| formula | symmetry | system | experiment | theory | remark | enthalpy of formation [eV per atom] |
|---|---|---|---|---|---|---|
| hexagonal TaWO4 | P-6m2 | - | - | rev-vdW-DF2 | - | -2.24 |
| CuSn8Sb | C222 | - | - | GGA-PBEsol | - | 0.02 |
| Mg4As2Se | P4/mmm | - | - | LDA | - | -0.53 |
| trigonal HfNbAlC | P-3m1 | - | - | PET-OMat-S (machine-learned potential) | - | -0.63 |
| monoclinic Mn3GeO4 | Cm | - | - | rev-vdW-DF2 | - | -1.24 |
| rhombohedral ordered Mg0.5Cd0.5Te | R3m | - | - | vdW-DF-C09 | - | -0.53 |
| trigonal PdNi6Cu2Sn3 | P-3m1 | - | - | r2SCAN+rVV10 | - | -0.15 |
| trigonal HfSi2CGe2 | P3m1 | - | - | GGA-PBE | doubtful: the cells may differ in a second way, such as a distortion that only some of them made, so their differences needn't come from the stated change | 0.20 |
| orthorhombic CoAl | Pmm2 | Pm starting geometry | CoAl (ξ): formation enthalpy -110 kJ/mol | r²SCAN | doubtful: it includes the strain energy of another functional's geometry | -0.29 |
| orthorhombic ordered ZnSe0.8Te0.2 | Imm2 | - | - | PET-OMAD-S (machine-learned potential) | - | -0.61 |
| GdCuSb | P63/mmc | - | - | GGA-PBE | - | -0.70 |
| cubic PbTiO3 | Pm-3m | relaxed from Pmmm | PbTiO3 (P4mm): formation enthalpy -1195 kJ/mol (298 K) | LDA | - | -2.57 |
| ScNbSe6 | - | sheet | - | GGA-PBE | - | -0.84 |
| K3CoNi2F9 | C2/m | - | - | PBE+U | - | -2.67 |
| TiRu2IrO8 | Cmm2 | - | - | GGA-PBE | doubtful: it includes the strain energy of another functional's geometry | -1.40 |
| monoclinic ordered Ga0.5Al0.5N | Pm | - | - | LDA | - | -1.30 |